PBEsol on HSE06 geometries predicts that a Ga–Ge defect pair (GaZr–GeZr) in m-zirconium oxide (charge 0, spin 1/2, about C1 symmetry, nucleus: Zr with 7 O at 2.04 to 2.37 Å, 4.83 Å from the atom with the most spin) (remark: a lower, rearranged state exists; the isotropic part is numerically unsure by about 3 MHz; the isotropic part lacks core polarization) has a ⁹¹Zr isotropic hyperfine coupling constant of -1.59 MHz.